bare W(110) slab, tetrakis(tert-butoxo)hafnium adsorbed on a full inhibitor layer of butanal (bound by butanal → C4H7O* + ½ H2; 4.0 per nm²), supercell area of 1.48 nm² by transition-state theory on r²SCAN+rVV10 (remark: not checked against measurements; with estimated vibrations) → log10(k<sub>des</sub>/s⁻¹) for molecular desorption at 150 °C 12.8